Simulation summary

Crystal & Space group & Theory & Remark & Result \\
\hline
BaAu$_2$SnS$_4$ & I222 & r2SCAN with spin–orbit coupling & The undoped crystal's own electrons and holes change the coefficient by 10 μV/K or more up to 10¹⁸ per cm³ at 900 K, and the second set's often at heavier doping and lower temperature too. Those values hang on the gap, and on giving electrons and holes the same relaxation time. r2SCAN usually makes a gap too narrow. HSE06 gives these bands a gap of 1.46 eV & Seebeck coefficient at zero doping and T = 600 K -133 uV/K; Seebeck coefficient at zero doping and T = 900 K -31 uV/K \\
Pd$_5$InP & P4/mmm & r2SCAN with spin–orbit coupling & The undoped crystal's own electrons and holes change the coefficient by 10 μV/K or more up to 10²¹ per cm³ at 300 K, up to 10²¹ at 600 K and up to 10²¹ at 900 K, and the second set's often at heavier doping and lower temperature too. Those values, of which some even have their sign reversed, hang on the overlap, and on giving electrons and holes the same relaxation time. r2SCAN can close a real gap & Seebeck coefficient at zero doping and T = 300 K -1 uV/K; Seebeck coefficient at zero doping and T = 600 K -3 uV/K; Seebeck coefficient at zero doping and T = 900 K -4 uV/K \\
Cu$_2$HgSiTe$_2$S$_2$ & C2 & r2SCAN with spin–orbit coupling & The undoped crystal's own electrons and holes change the coefficient by 10 μV/K or more up to 10¹⁸ per cm³ at 600 K and up to 10¹⁹ at 900 K, and the second set's often at heavier doping and lower temperature too. Those values, of which some even have their sign reversed, hang on the gap, and on giving electrons and holes the same relaxation time. r2SCAN usually makes a gap too narrow. HSE06 gives these bands a gap of 0.96 eV & Seebeck coefficient at zero doping and T = 300 K -268 uV/K; Seebeck coefficient at zero doping and T = 600 K -186 uV/K; Seebeck coefficient at zero doping and T = 900 K -160 uV/K \\
Cs2P3 & Fmmm & HSE06 with spin–orbit coupling & - & S$_a$ (undoped, 900 K) -128 uV/K; thermoelectric power of the undoped crystal parallel to the b axis at 900 K 215 uV/K; thermopower S (undoped, c direction, 900 K) -280 uV/K \\